First-principles data

Ge vacancy near the interface of coherently strained Ge on Si(001), d = 3.6 Å into Ge from interface 1, 4 bonded Ge neighbours by HSE06 (remark: one site in one model; this method missed its lab check) → charge transition level above the Ge VBM for -2 → -1, at the fixed geometry of the initial charge state 0.14 eV, E_rel (q: -2 → -1, after the vertical transition) 0.13 eV, 1D configuration coordinate offset ΔQ, charge states -1/-2 3.3 amu^½ Å
vacant Ge site near the boundary between SiO2 and a Ge(001) substrate, d = 3.4 Å into Ge from interface 1, 4 bonded Ge neighbours by HSE06 (remark: one site in one model; one charge is only metastable; a nearby site is lower; a lower state of another sort isn't counted; not converged with the cell's size; this method missed its lab check; includes rebonding) → charge transition level above the Ge VBM for +1 → 0, at the fixed geometry of the initial charge state -0.11 eV, E_rel (q: +1 → 0, after the vertical transition) 0.12 eV, 1D configuration coordinate offset ΔQ, charge states +1/0 14.6 amu^½ Å